fluorinated bixbyite In2O3(111), with 3.4 F per nm², ligand transfer F* + Zn(CH3)2 → CH3* + ZnF(CH3), which hands CH3 to a top In atom (originally bonded to 3 O and 3 F), 1.78 nm² cell by rev-vdW-DF2//r2SCAN+rVV10 (remark: r2SCAN+rVV10 missed its lab check on barriers; a higher saddle may lie on the way; the barrier may be largely the molecule's release from another site; the reagent may bind far more strongly at the surface's O) → activation barrier (from the adsorbed state) 1.01 eV, overall barrier (largest rise from any state to a later one, desorption included) 1.32 eV
amorphous In-Ga mixed oxide with a molar In-to-Ga ratio of 1:5, O atom (bonded to 2 Ga; 3.18 Å from the defect) at an O vacancy (charge 0; the missing O was bonded to 1 In and 2 Ga; nearest metals Ga at 1.3 Å, Ga at 1.8 Å, In at 2.4 Å, Ga at 3.3 Å and Ga at 3.6 Å) by r2SCAN (remark: such values missed their lab check; a learned potential made the glass) → quadrupole coupling C_Q of ¹⁷O -5.37 MHz, field-gradient asymmetry η 0.62